{"compound": "CuKO", "space_group": "No. 139", "method": "DFT (r2SCAN)", "ΔE_f [eV/atom]": -1.1}